SiH₃I* → SiH₃* + I* on Si-terminated C54-TiSi₂(111) (15.4 preadsorbed Si/nm²), supercell area of 1.36 nm² by r2SCAN+rVV10//rev-vdW-DF2 (remark: the same calculation in rev-vdW-DF2 missed its lab check on clean surfaces' barriers; the surface itself rearranges; the layer is metastable) => transition-state energy relative to the adsorbed reactant 0.39 eV, saddle-point energy with respect to the gaseous reactant -0.08 eV
the reaction Ni(CH2CHCH)(Cp)* → Ni(Cp)* + CH2CHCH* on Ni-terminated δ-Ni2Si(100) (axes b < a < c) by optB88-vdW//rev-vdW-DF2 (remark: the same calculation in rev-vdW-DF2 missed its lab check) => transition-state energy relative to the adsorbed reactant 0.37 eV
SiCl₃F* dissociation to SiCl₃* and F* on Mo/Si-terminated t-MoSi₂(110) by RPBE//rev-vdW-DF2 (remark: only an estimate, as no saddle converged) => transition-state energy relative to the adsorbed reactant 0.84 eV, saddle-point energy with respect to the gaseous reactant 0.45 eV
formation of cyclo[CH(Si)CHCHCHCH]* and Cl* from cyclo[CH(SiCl)CHCHCHCH]* on the CoSi(100) facet with Co/Si termination by rev-vdW-DF2 (remark: this method missed its lab check; the saddle has no imaginary mode on a rigid slab; the saddle is mainly another motion than the bond's breaking) => transition-state energy relative to the adsorbed reactant 0.52 eV
reaction RuH₂(PF₃)₃* → RuH₂(PF₃)₂* + PF₃* on Ru/Si-terminated CsCl-type RuSi(110) by rev-vdW-DF2 (remark: this method missed its lab check) => transition-state energy relative to the adsorbed reactant 0.68 eV
CH₂C(C)OH* → CHC(C)OH* + H* on Rh(211) by rev-vdW-DF2 (remark: this method missed its lab check) => transition-state energy relative to the adsorbed reactant 0.27 eV
Ta(NH)Br₂* isomerization to Ta(HBr)NBr* on ε-TaN(101̄1) (N termination) by rev-vdW-DF2 (remark: this method missed its lab check; only an estimate, as no saddle converged) => transition-state energy relative to the adsorbed reactant 2.48 eV
the reaction Mo(cyclo[CCHCHCHCH])(CO)2(NO)* → Mo(CO)2(NO)* + cyclo[CCHCHCHCH]* on Mo(321) by r2SCAN+rVV10//rev-vdW-DF2 (remark: the same calculation in rev-vdW-DF2 missed its lab check; the path may rise further; the barrier may be far too high, as the path may not begin at the reactant's lowest pose; only an estimate, as no saddle converged) => transition-state energy relative to the adsorbed reactant 2.08 eV
elementary step CH₂NH* + * → CHNH* + H* on RuAl(100) with Al termination by RPBE//rev-vdW-DF2 => transition-state energy relative to the adsorbed reactant 0.60 eV, saddle-point energy with respect to the gaseous reactant -0.58 eV
surface reaction SiF₂N(CH₃)₂_ads → N(CH₃)₂_ads + SiF₂_ads on NbSi₂(101̄2), Si termination by optB88-vdW//rev-vdW-DF2 (remark: the same calculation in rev-vdW-DF2 missed its lab check) => transition-state energy relative to the adsorbed reactant 0.99 eV
the reaction CN* → C* + N* on Si-terminated tetragonal WSi2(112) by RPBE//rev-vdW-DF2 (remark: a much lower path may exist) => transition-state energy relative to the adsorbed reactant 2.65 eV
the reaction SiH2I* → SiH2* + I* on Si-terminated IrSi(011) (axes b < a < c) by r2SCAN+rVV10//rev-vdW-DF2 (remark: the same calculation in rev-vdW-DF2 missed its lab check) => transition-state energy relative to the adsorbed reactant 0.12 eV
the reaction Ru(acac)(CO)* → Ru(acac)* + CO* on Ru(0001), acac: acetylacetonate by r2SCAN+rVV10//rev-vdW-DF2 (remark: the same calculation in rev-vdW-DF2 missed its lab check; the top lies below the separated reactants or products) => transition-state energy relative to the adsorbed reactant 0.08 eV
*Ir(CH₂CHCCH₂) → *Ir + *CH₂CHCCH₂ on Ir(111) by optB88-vdW//rev-vdW-DF2 (remark: the same calculation in rev-vdW-DF2 missed its lab check) => transition-state energy relative to the adsorbed reactant 0.54 eV
elementary step SiF₃I* + * → SiF₂I* + F* on Mo₃Si(110) with Si termination by RPBE//rev-vdW-DF2 (remark: DFT didn't follow the whole path; the reactant is unbound in this method, so this means little) => transition-state energy relative to the adsorbed reactant 0.96 eV
the reaction CHNH* → CH* + NH* on Si-terminated MnP-type RhSi(011) (axes b < a < c) by rev-vdW-DF2 (remark: this method missed its lab check) => transition-state energy relative to the adsorbed reactant 1.82 eV